Simulation summary

| compound | space group | system | theory | remark | relaxation volume [Å^3] |
|---|---|---|---|---|---|
| NNb | P-6m2 | F trapped at a vacancy of Nb, fluorine with 2 Nb and 4 N in its coordination shell | r2SCAN | rough, from a coarse k-mesh | 0.2 |